Simulation summary

1. indium arsenide InAs, nitrogen replacing arsenic (N_As), uncharged: HSE06 (partly with r2SCAN force constants) + T-matrix and Boltzmann transport (remark: the same calculation in r2SCAN missed its lab check) threshold defect concentration (lowering the lattice thermal conductivity at 300 K by 10%) 3.1e+19 cm⁻³, threshold defect concentration (lowering the lattice thermal conductivity at 300 K by 50%) 5.3e+20 cm⁻³
2. H atom elimination from CH2CN upon gas-phase electron capture to leave the CHCN⁻ anion, parent molecule: cyanomethyl radical: PBE0-D3(BJ)//ωB97X-D3(BJ) (remark: not checked against measurements) thermochemical threshold energy at 0 K 2.41 eV